Computed values

## TiN(111) covered by a complete O layer continuing the N sublattice, with H on one third of the O atoms, reaction O-H* + Hf(OiPr)4 → O-Hf(OiPr)3* + iPrOH (Hf(OiPr)4 = tetraisopropoxohafnium), A = 1.62 nm² per cell
r2SCAN+rVV10 results
remark: this method missed its lab check on barriers; a lower path may exist
activation energy from the adsorbed state: 0.11 eV
transition-state energy relative to the separated reactants: -2.75 eV